Within DFT-r2SCAN, Mg4Ir (I4/m, #87) is found to have a nearest neighbours (Mg–Mg) of 2.81 Å and a nearest neighbours (Mg–Ir) of 2.86 Å. V2MoCr (P4/mmm, #123) was studied in DFT-r2SCAN, where its nearest neighbours (V–Cr) equals 2.59 Å and its nearest neighbours (V–Mo) equals 2.62 Å. Within DFT-r2SCAN, Y14Ge4O29F5 (P1, #1) is found to have a nearest neighbours (Ge–O) of 1.75 Å, a nearest neighbours (Y–F) of 2.16 Å and a nearest neighbours (Y–O) of 2.20 Å. Within DFT-r2SCAN, Mn3Ni3AsP2 (P-62m, #189) is found to have a nearest neighbours (Ni–P) of 2.24 Å, a nearest neighbours (Ni–As) of 2.40 Å and a nearest neighbours (Mn–As) of 2.51 Å.